{"compound": "Si(100)-(2×1), with one H on each dimer atom versus amorphous SiO2 with 4.1 OH per nm²", "system": "initial uptake of tricarbonyl(trimethylenemethane)ruthenium after the inhibitor acetic acid (100 Pa; a layer with a one-molecule gap in each cell wherever it stays), precursor at 10 Pa", "method": "transition-state theory on HSE06-D3(BJ)//r2SCAN+rVV10 (no better than guessing on published processes)", "remark": "r2SCAN+rVV10 missed its lab check on sticking probabilities; first steps on ideal surfaces, not a film's selectivity; one patch of a glass that a learned potential made; the limits are for a further step that takes 1 s or no time; the reference surface relaxed to a lower form; the slab has a lower form; this approach missed its lab check on selectivity; uptake on H-terminated Si is rough", "lower limit of log₁₀[r_uptake(H-terminated Si)/r_uptake(SiO₂)] at 250 °C": -1.4, "log10 uptake rate ratio (H-terminated Si/SiO₂, 250 °C, upper bound)": 1.6}